DFT results

KNa₃Al₄Si₄O₁₆ in #82
functional: r²SCAN
E_form: -3.0 eV per atom

Cu2Te3 in P-3m1
functional: r2SCAN+rVV10
E_form: 0.1 eV per atom

YThCTe in #160
functional: r²SCAN
E_form: -1.0 eV per atom

CaCuSi in #194
functional: r2SCAN+rVV10
E_form: -0.4 eV per atom

Na₂Be₃Al₂F₁₄ in #2
functional: r2SCAN+rVV10
E_form: -3.6 eV per atom

δ-AlO(OH) in #31
functional: optB86b-vdW
E_form: -2.4 eV per atom
lab value: AlO(OH) (boehmite, Cmcm): formation enthalpy -990.4 kJ/mol (298.15 K)

LiMg₂Al₂B₁₀ in #191
functional: r²SCAN
E_form: -0.2 eV per atom

K₃Ag₃Sb₂ in #166
functional: r²SCAN
E_form: -0.4 eV per atom

HBO2 in Cc
functional: r²SCAN
E_form: -1.9 eV per atom
lab value: HBO2 (phase not stated): formation enthalpy -794.25 kJ/mol (298.15 K)

Th₃SnN in #221
functional: r²SCAN
E_form: -0.9 eV per atom

Li2PdGa in F-43m
functional: GGA-PBEsol
E_form: -0.5 eV per atom

TlBiSF₂ in #156
functional: r2SCAN+rVV10
E_form: -1.6 eV per atom

Na₂Pd₂O₃ in #44
functional: r²SCAN
E_form: -0.9 eV per atom

Ce₃GeO₈ in #121
functional: r²SCAN
E_form: -3.2 eV per atom

Ca2PtAuAs2 in P-6m2
functional: r2SCAN+rVV10
E_form: -1.0 eV per atom

Sn₃Sb₂Te₃ in #123
functional: r²SCAN
E_form: -0.1 eV per atom

BaAgBi₃ in #107
functional: r²SCAN
E_form: -0.4 eV per atom

Pr₃NbSb₅ in #193
functional: r2SCAN+rVV10
E_form: -1.0 eV per atom

SiPBr in #31
functional: r2SCAN+D4
E_form: -0.4 eV per atom

GdNiB₄ in #65
functional: r²SCAN
E_form: -0.5 eV per atom

K₃PdC₂ in #47
functional: GGA-PBEsol
E_form: 0.2 eV per atom

K₃SbS₄ in #217
functional: r2SCAN+rVV10
E_form: -1.1 eV per atom

Ra₂AcTaO₆ in #148
functional: HSE06
E_form: -3.1 eV per atom

Li₅Ga₄ in #164
functional: r²SCAN
E_form: -0.4 eV per atom